{"compound": "amorphous oxide with a metal composition of In:Ga:Zn = 1:4:1", "system": "H atom (neighbours Ga at 1.68 Å (which has 4 O), In at 2.02 Å (5 O); nearest O at 2.60 and 2.85 Å) at an O vacancy holding one H (charge 0; as H on metal; the missing O was bonded to 1 In, 1 Ga and 1 Zn; nearest metals In at 1.9 Å, Ga at 1.9 Å, Zn at 2.3 Å, Ga at 3.5 Å and Ga at 3.7 Å)", "method": "r2SCAN", "remark": "a learned potential made the glass; it may ionize in a larger cell; this form is never the stable one in HSE06", "s-orbital spin population in the atom's PAW sphere [electrons]": 0.013}